| Formula | Space group | Theory | Unscreened plasma energy of free electrons [eV] | Least unscreened plasma energy over polarisations [eV] | Lowest plasmon [eV] | Width of clear window above plasmon [eV] | Sunlight absorbed by an opaque piece [%] | Daylight through a 10 nm film [%] |
|---|---|---|---|---|---|---|---|---|
| monoclinic C$_{18}$H$_{8}$N$_{5}$S$_{2}$ | P2$_{1}$/m | r2SCAN+rVV10 | 0.77 | 0.09 | 0.68 | 0.45 | 81 | 89 |